Compound, Symmetry, Case, Functional, Birefringence at 2000 nm
CsHgScSe3 (cesium mercury scandium selenide), Cmcm, "gap: own, wavelength: 2000, thickness: 500", r2SCAN+rVV10, 0.396